Calculated properties

We ran HSE06 on the complex formed by substitutional carbon and a hydrogen interstitial in c-Si (N↑ − N↓ equivalent to 0 μB at q = +1 and 1 μB at q = 0) (remark: other motions may carry the capture; such barriers missed their lab check, and real ones can be far lower) and found that its Marcus capture barrier (electron capture at charge +1) is 1.78 eV.